Simulation summary

Compound; System; Method; Remark; Al 2p3/2 CLS relative to the substrate component [eV]
Al2O3 (amorphous, 7.2 surface F per nm²); "surface Al atom (bonded to F and 4 O, and to F of the adsorbate; 1.6 Å below the adsorbate-free surface's top heavy atom) beside intact adsorbed ClF3, at a coverage of 0.90/nm²"; PBEsol ΔSCF on r²SCAN+rVV10 geometries; "its lab check passed, but had no case like this; one small patch, and a learned potential made the glass; the surface is metastable, as it has a lower form; partly dissociated, with a bond stretched by over 18%; a bond of the surface opens"; 0.57